[r²SCAN] Ir in Fm-3m, free-standing 1.09 nm thick (110) film, 8 atomic layers, with 9.5 F atoms/nm² adsorbed in an ordered layer on the top face, 300 K, current along [001] (remark: not checked against measurements; magnetic here, unlike the bulk, perhaps spuriously; functionals differ widely on its moments): ballistic conductance per unit width G/W = 11.5 G₀/nm, specific ballistic conductance Gb/A = 0.820 ×10¹⁵ S/m², ratio of ballistic conductance per cross-sectional area to that of the bulk = 0.406, fraction of bulk conductivity at the same constant scattering time = 0.182, majority-spin ballistic conductance fraction G_maj/(G_maj + G_min) = 51 %